First-principles data

| crystal | case | theory | remark | result |
|---|---|---|---|---|
| Zn(C₂H₅)F* dissociation into ZnF* and C₂H₅* on Mo(110) | - | r²SCAN+rVV10//rev-vdW-DF2 | this method puts whole depositions too far uphill | reaction energy for separately adsorbed reactants and products -0.84 eV |
| surface reaction Ir(C₂H₅)(CO)₃(ads) + H(ads) → Ir(CO)₃(ads) + C₂H₆(ads) on Ir(111) | - | r²SCAN+rVV10//rev-vdW-DF2 | this method puts whole depositions too far uphill; a ligand is bound by another atom than usual | reaction energy for separately adsorbed reactants and products 0.39 eV |
| CCHCCO* dissociation into CCHC* and CO* on Ru(101̄1) | - | RPBE//rev-vdW-DF2 | not checked against measurements | reaction energy for separately adsorbed reactants and products -0.62 eV |
| bare HfO₂(1̄11) slab of the monoclinic polymorph | reaction Hf(NMe2)4 → Hf(NMe2)3* + NMe2* (dissociative adsorption), 1.31 nm² cell | RPBE//r²SCAN+rVV10 | not checked against measurements; other bonds change too | reaction energy ΔE, separated reactants → product 0.41 eV |
| amorphous InGaZnO4 with 6.9 OH per nm² | reaction O-H* + SiH3(NiPr2) → O-SiH3* + HNiPr2 (first ligand exchange), 1.16 nm² cell | ωB97M-V//r²SCAN+rVV10 | not checked against measurements; one patch of a glass that a learned potential made; the by-product is still bonded | reaction energy ΔE, separated reactants → adsorbed products (before desorption) -1.21 eV; E_des of the gaseous product 0.43 eV |
| splitting off of C from adsorbed CNH, leaving adsorbed NH, on Si-terminated tetragonal MoSi₂(112) | - | r²SCAN+rVV10//rev-vdW-DF2 | not checked against measurements; the surface itself rearranges | reaction energy for separately adsorbed reactants and products -0.24 eV |
| surface reaction CoHCl(ads) + H(ads) → CoCl(ads) + H₂(ads) on Co(0001) | - | RPBE//rev-vdW-DF2 | this method puts whole depositions too far uphill | reaction energy for separately adsorbed reactants and products 0.43 eV |
| surface reaction Mo(NH)(CO)₃(ads) → Mo(CO)₃(ads) + NH(ads) on Mo/N-terminated β-Mo₂N(001) | - | rev-vdW-DF2 | this method puts whole depositions too far uphill | reaction energy for separately adsorbed reactants and products 0.07 eV |